Computed values

GAM gives the Ge3Te4 (001) surface [C2/m] (12.4 Å thick film) a D(E) averaged from about 0.2 eV below to about 0.2 eV above E_F of 0.398 states/eV per atom.

rVV10 gives a selenium-on-bromine substitution in YHBrI [P6_3mc] (sublattice concentration 1/8) (remark: doubtful: the moment doesn't fit the electron count, so bands are partly filled on this k-mesh) a total magnetic moment per cell of 0.780 Bohr magnetons and a max. atomic spin moment m_s of 0.266 Bohr magnetons.

SCAN+rVV10 gives the (100) surface of Na2PdSe2 [Cmc21] (5.5 Å film) a computed band gap E_g of 0.0 eV.

LDA predicts that Br substituting for S (site 3 of 5) in Zr2Sn3S5Se5 [P3m1] (1 in 15) (remark: doubtful: the moment doesn't fit the electron count, so bands are partly filled on this k-mesh) has a total magnetic moment per cell of 0.580 Bohr magnetons and a max. atomic spin moment m_s of 0.101 Bohr magnetons.

r²SCAN gives neutral antisite scandium on the hafnium sublattice (next to 3 Hf, 1 Sc and 12 Zn) in ScHf3Zn8 [P3m1] (36-atom supercell) an avg. 1NN radial relaxation around the defect (+ outward, − inward) of 0.011 Å and a largest displacement of a host atom of 0.018 Å.

SOGGA gives an indium-on-manganese substitution (next to 3 Br and 3 Cl) in Mn2Cl2BrI [Cm] (sublattice concentration 1/8) (remark: doubtful: it includes the strain energy of another functional's geometry) a ΔE_sub of 0.5 eV.

AM05 predicts that a neutral copper vacancy defect in BaCuBiTe3 [P-1] (36-site supercell, all Δμ = 0 relative to the elemental phases) (remark: doubtful: it includes the strain energy of another functional's geometry) has an E_f of 0.2 eV.

MACE-MPA-0 (machine-learned potential) predicts that ScTaAu8 [P4/m] has a G_H of 35.53 GPa, a modulus of elasticity (Hill average) of 98.72 GPa, a maximum zone-centre phonon frequency ω_max of the modelled cell of 194.3 cm-1, an energy relative to the composition-weighted average of TaAu4 and ScAu4 in their I4/m forms of -3.406 meV atom⁻¹, a ν_H of 0.389 and an isotropic aggregate V_P of 3.417 km s⁻¹.

HLE17 predicts that a neutral N vacancy (3-fold site) in BSiPN4 [R3] (56-atom cell) has a total magnetic moment per cell of 1.012 Bohr magnetons and a max. atomic spin moment m_s of 0.244 Bohr magnetons.

r²SCAN gives the KAs2 (110) surface [C2/m] (13.7 Å thick film) a CBM depth below vacuum of 3.3 eV.

HSE06@PBE predicts that the zinc telluride (10-10) surface [P6_3mc] (11.1 Å thick film) has a CBM depth below vacuum of 3.5 eV. In the lab, ZnTe (cubic, F-43m) shows an electron affinity of 3.5 eV.

GGA-PBEsol predicts that Sc6As4TeS [C2/m] has a formation enthalpy of -1.5 eV atom⁻¹.